DFT results

* orthorhombic ordered Zr0.5Ti2.5Te2 (No. 65): PET-OMAD-S (machine-learned potential) (remark: doubtful: it includes the strain energy of another functional's geometry) mixing energy relative to Zr3Te2 and Ti3Te2 in the I4/mmm structure 24.13 meV per atom